First-principles data

r2SCAN+rVV10 gives Bi2IrVTe6 (I4/mmm) a magnetic moment of 0.0 μB/atom. r2SCAN gives MgTaN₂ (P6₃/mmc) a magnetic moment of 0.0 μB/atom. r2SCAN predicts that BaY₂TiO₆ (Cmcm) has a theoretical density of 5.48 g/cm3, an energy relative to competing phases of 92 meV per atom and an energy of cohesion of 6.75 eV atom⁻¹. r2SCAN+rVV10 predicts that Mo2CoAs3 (Pnma) has a theoretical density of 8.58 g/cm3 and a total density of states (TDOS) at E_F of 0.43 per eV per atom. r2SCAN predicts that NaV₂O₄ (Cmcm) has a maximum atomic magnetic moment μ_max of 1.08 Bohr magnetons, a net magnetization of 0.00 T and an energy change from FM to the most stable non-FM ordering of -39 meV per magnetic atom. r2SCAN+DMFT on the frontier bands at 600 K, paramagnetic gives SrCaV2O6 (Pmc21) (bands: r2scan, kelvin: 600) a PM-phase bandgap E_g with the frontier bands treated in DMFT of 0.0 eV and a persistent local magnetic moment along one axis in the paramagnetic state (frontier-band DMFT) of 0.3 Bohr magnetons. r2SCAN+rVV10 predicts that Zn₃NiTe₅ (P3m1) has an average volume per atom of 26 A^3/atom. PBEsol gives V₄BeC₄ (I4/m) a magnetic moment of 0.0 μB/atom. HSE06 predicts that SrLaGaReO₆ (R3) has a computed band-gap energy of 2.5 eV. r2SCAN predicts that CuZn₂AlTe₄ (I-42m) has a theoretical density of 5.43 g/cm3 and an energy of cohesion of 2.94 eV atom⁻¹. r2SCAN predicts that Mg₃Ti₅N₄ (P6₃/mmc) has a magnetic moment of 0.0 μB/atom. r2SCAN gives CdAuS2 (Cmmm) a theoretical density of 7.70 g/cm3, an energy of cohesion of 2.98 eV atom⁻¹ and a total density of states (TDOS) at E_F of 0.059 per eV per atom.